First-principles data

[r2SCAN+rVV10] ScCsGe2Br8 in P-3: distance to the next valence band = 0.10 eV